Task: estimate the r2SCAN result for an In atom (neighbours O at 2.03, 2.05, 2.17, 2.21, 2.31 and 2.47 Å; nearest metal In at 3.07 Å; 4.82 Å from the defect) at an O vacancy (charge +1; the missing O was bonded to 2 In, 1 Ga and 1 Zn; nearest metals Ga at 2.0 Å, Zn at 2.5 Å, In at 2.7 Å, In at 3.1 Å and In at 3.6 Å) in amorphous InGaZnO_x (In/Ga/Zn molar ratio 3/2/1) (remark: not checked against measurements; a learned potential made the glass; it may ionize in a larger cell; this method's Ga and In couplings were 30 to 70% too small in two measured radicals; the isotropic part lacks core polarization; this form is never the stable one in HSE06).
Answer: ¹¹⁵In Fermi contact hyperfine coupling 182 MHz, principal hyperfine parameter A_ii of ¹¹⁵In (smallest in magnitude) 179 MHz, ¹¹⁵In HFCC (intermediate-magnitude principal component) 180 MHz and ¹¹⁵In hyperfine coupling tensor principal component (largest in magnitude) 186 MHz

Q: What does HISS give for oxygen vacancy near the SiO2/GaN(1-100) interface (interface 2, depth 0.7 Å into a-SiO2, CN(Ga) = 1, CN(Si) = 1) (remark: one site in one model; a metastable level in HSE06; not converged with the cell's size; the same calculation in HSE06 missed its lab check)?
A: The +2/+1 trap level above the GaN valence band edge is 2.25 eV and the +1/0 trap level above the GaN valence band edge is 1.44 eV.

Task: estimate the r2SCAN+rVV10 result for one HCl molecule in 7 at.% F-doped silica glass (SiOF) modeled as Si36F8O68 (most stable site in a single supercell, center 3.09 Å from the nearest unperturbed host atom, shortest guest–host distance d(H–O) = 2.14 Å, static) (remark: the glass is a bond-switching model).
Answer: net Bader charge on the molecule 0.01 e, molecular bond length 1.289 Å, maximum host-atom displacement 0.30 Å and E_strain (glass) 0.02 eV

Q: What does r2SCAN+rVV10//rev-vdW-DF2 give for the formation of Pt* and Cl* from PtCl* on the Si-terminated PtSi(011) slab (bulk lattice parameters b < a < c) (remark: this method puts whole depositions too far uphill)?
A: The surface reaction energy ΔE, each adsorbate in its own cell is -0.41 eV.

Task: estimate the r2SCAN result for the carbon–carbon complex (C_{O}–C_{Al}) in α-aluminum(III) oxide [R-3c] (charge -1, atom: O with 1 C at 1.46 Å and 3 Al at 1.98 to 2.09 Å, 1.5 Å from the defect).
Answer: ground-state q_Bader(O) -1.41 e and change in O Bader charge relative to the perfect crystal 0.26 e

Q: What does r2SCAN-D4//ωB97X-D3(BJ) give for the reaction SiCl2(AsH3)(g) → SiCl(AsH3)(g) + Cl(g) (remark: not checked against measurements)?
A: The ΔE_diss(0 K) is 4.12 eV.

Q: What does HISS give for O vacancy in the vicinity of the a-InGaZnO4/a-HfO2 interface (with the Fermi level at the a-InGaZnO4 VBM and O2 molecules as reference state, 2.4 Å into a-InGaZnO4 from interface 1, bonds to 1 gallium, 2 indium and 1 zinc) (remark: one site in one model; includes a wider rearrangement of the stack; not converged with the cell's size; a lower structure may be missing; not checked against measurements)?
A: The defect formation energy in charge state +2 is -4.04 eV.

Task: estimate the r2SCAN+rVV10 result for the band of the bend of SiH bonded to two C and Si (the lower in wavenumber of 2 such; one mode per cell) at the reacting site after the step C2H2(g) → C2H2* (at the two atoms of one dimer (bare Si and bare Si)) on otherwise H-covered 3C-SiC(001)-2×1 (slab model with a cell area of 1.5 nm²) (remark: the product may have lower forms; less sure, as it couples to atoms that were held).
Answer: ν̃_harm 665 cm-1 and harmonic frequency of the deuterated isotopologue (D replacing H) 505 cm-1

Task: estimate the r2SCAN result for a Ga atom (bonded to 4 O; 3.87 Å from the defect) at interstitial H (charge -1; as a hydroxyl; nearest metals Zn at 2.3 Å, Ga at 2.3 Å, In at 2.5 Å, Ga at 2.8 Å and In at 2.8 Å) in amorphous InGaZnO4 (cooled at 3 K/ps) (remark: not checked against measurements; a learned potential made the glass; it may ionize in a larger cell; metals trap two of the electrons, and in HSE06 such forms are almost never as stable as charge +1; without the cell's charged background, about 0.2 eV higher per unit of positive charge; with the core hole its sign may differ).
Answer: Ga 1s binding energy shift without final-state effects, relative to the Ga average in the defect-free film 0.15 eV and Ga 1s BE shift (initial state only, same atom, defective minus pristine) -0.01 eV

Q: What does ωB97X-D3(BJ) give for gaseous IrF5⁺ (quartet, cation of: iridium pentafluoride)?
A: The zero-point energy correction is 0.334 eV, the lowest harmonic vibrational frequency is 135 cm-1 and the largest harmonic wavenumber is 790 cm-1.

Q: What does transition-state theory on rev-vdW-DF2 give for one copper atom adsorbed on the bare (001) face of β-phase Mo2N (remark: the same calculation in r2SCAN+rVV10 missed its lab check on barriers)?
A: The rate constant k_hop(25 °C) per path, second easiest direction is 8e-06 s⁻¹, the rate constant k_hop(100 °C) per path, second easiest direction is 0.031 s⁻¹, the rate constant k_hop(250 °C) per path, second easiest direction is 390 s⁻¹ and the rate constant k_hop(400 °C) per path, second easiest direction is 72000 s⁻¹.

Task: estimate the r2SCAN + spin-orbit coupling result for D023-Ga3Zr [I4/mmm] (r2SCAN-optimized geometry).
Answer: average Fermi velocity 9.14 ×10⁵ m/s

Q: What does r2SCAN on HSE06 geometries give for a phosphorus substitutional on nitrogen (P_{N}) in wurtzite gallium mononitride [P6_3mc] (charge +1, spin 1/2, about C1 symmetry, nucleus: N with 4 Ga at 1.93 to 1.97 Å, 3.2 Å from the atom with the most spin)?
A: The integrated spin magnetization in the atom's Voronoi volume is 0.076 electrons.

Q: What does HISS give for the oxygen–hydrogen complex (O_{i}–H_{i}) in β-trisilicon tetranitride (total spin moment of 1 μB in the -2 charge state and 0 μB in the -3 charge state, with a metastable structure in the -3 charge state) (remark: one charge is never the lowest (negative U); the pair isn't bound at some charges; such barriers missed their lab check, and real ones can be far lower)?
A: The ΔE_b for electron capture, q = -2 (classical, from potential energy curves along the configuration coordinate) is 0.39 eV and the Marcus electron-capture barrier, q = -2 is 0.35 eV.

Q: What does HSE06 give for an O atom (bonded to 2 Si at 1.64 Å with an angle of 142°; 4.1 Å from the defect's centre; 0.1 Å into the Si from the interface) at a Si dangling bond (backed by three Si) (charge +1; 1.0 Å into the Si from the interface) in a stack of HfSiO4 on Si(001) (remark: one small model of the interface)?
A: The ground-state intrinsic atomic orbital (IAO) charge on the oxygen atom is -0.90 e.

Task: estimate the PBEsol ΔSCF on r2SCAN+rVV10 geometries result for a C atom (in C8H13Pt; bonded to H and 2 C, and to 2 W of the surface; one of 2 alike) of reacted Pt(MeCp)Me3 (split into C8H13Pt (on W) and CH3 (on W)) on clean (110) surface of tungsten (areal coverage of 0.88 per square nanometer) (remark: not checked against measurements; other products may be lower).
Answer: core-level C 1s binding-energy shift (relative to C bonded to H, 2 C and Pt in gaseous Pt(MeCp)Me3, 1.43, 1.43 and 2.33 Å from its heavy neighbours, after adding the adsorbate-free surface's work function) -0.71 eV

Q: What does ωB97X-D3(BJ) (ωB97X-V for some structures) give for the gas-phase oxidative addition Ru(PhEt) + H2O → RuH(PhEt)(OH) (PhEt: ethylbenzene)?
A: The triplet-path activation entropy from the free reactants (298 K, 1 bar) is -138.7 J/(mol K) and the zero-point correction to the triplet barrier height measured from the separated reactants is -4.1 kJ/mol.

Task: estimate the transition-state theory on HSE06-D3(BJ)//r2SCAN+rVV10 result for HfCl4 adsorbed on a full inhibitor layer of acetylacetone (enol) (bound by Hacac + OH* → C5H7O2* + H2O; 3.3 per nm²) on a-HfO2 with an OH site density of 6.7 sites/nm² (1.19 nm² periodic slab model) (remark: not checked against measurements; one patch of a glass that a learned potential made; the adsorbed precursor has a lower state, perhaps behind a barrier; with estimated vibrations).
Answer: base-10 logarithm of the rate constant for desorption of the intact molecule in s⁻¹ at 150 °C 10.9 and base-10 logarithm of the rate constant for desorption of the intact molecule in s⁻¹ at 250 °C 12.4

Task: estimate the ωB97M-V without VV10//ωB97X-D3(BJ) result for gaseous SiH3(vinyl) (name: vinylsilane).
Answer: μ 0.74 D

Q: What does PBEsol ΔSCF on r2SCAN+rVV10 geometries give for an O atom (bonded to H and C, and to Ti of the surface) of intact adsorbed HCOOH on TiSi2(001) (Strukturbericht C54, clean surface) (areal coverage of 0.64 per square nanometer) (remark: its lab check passed, but had no case like this; the thin slab distorts; the surface is metastable, as it has a lower form)?
A: The O 1s binding energy (referenced to the Fermi level, calibrated to one measured line) is 533.96 eV.

Q: What does LAK on r2SCAN geometries give for an O atom (bonded to 2 In and 1 Zn; to 2 In and 2 Zn without the defect; 1.78 Å from the defect) at interstitial H (charge +1; as a hydroxyl; nearest metals Zn at 2.3 Å, In at 2.5 Å, Zn at 2.6 Å, In at 2.7 Å and Zn at 3.2 Å) in amorphous InGaZnO_x (In/Ga/Zn molar ratio 1/1/2) (remark: such values missed their lab check; a learned potential made the glass)?
A: The C_Q (e²qQ/h) of ¹⁷O is 3.69 MHz.

Task: estimate the rev-vdW-DF2//r2SCAN+rVV10 result for the removal of one surface atom as CuBr(g) on Br/Cu(100) with 3.9 Br atoms nm⁻² adsorbed on the originally clean surface (in-plane supercell area: 1.01 nm2) (remark: not checked against measurements; an upper bound).
Answer: lowest removal energy found among the sites, with any ligands supplied by the surface 3.97 eV

Q: What does LAK on r2SCAN geometries give for an O atom (bonded to 2 In, 1 Ga and 1 Zn at 1.94 to 2.24 Å) (the 3rd highest in coupling of 3 such) in amorphous InGaZnO_x (In/Ga/Zn molar ratio 2/2/1) (defect-free quenched configuration #1) (remark: such values missed their lab check; a learned potential made the glass)?
A: The C_Q (e²qQ/h) of ¹⁷O is -1.04 MHz.

Task: estimate the harmonic transition-state theory on RPBE//rev-vdW-DF2 result for HCl_ads → Cl_ads + H_ads on HfN(100), Hf/N-terminated (remark: the program warned about an electronic state; probably too high; no saddle, as the path falls straight to the products; a reactant or product has no intact minimum).
Answer: log10 of the reverse reaction rate per site in s⁻¹ at unit coverages and 300 °C -9.2